{"formula": "shorted metal-ferroelectric-metal structure of Pca2_1 Hf0.5Zr0.5O2(001) with N-terminated TiN(111) as top and bottom electrodes", "case": "10-cation-plane film, ordered alloy, TiN (rock salt) strained in-plane to the film, abrupt interfaces, single domain, P referenced to cubic fluorite, plane 1 at the interface P points away from", "xc": "r2SCAN+rVV10", "remark": "not checked against measurements; an electrode reconstructed", "out-of-plane polar cation–anion displacement in cation layer 8 [Å]": 0.37, "out-of-plane polar cation–anion displacement in cation layer 9 [Å]": 0.38}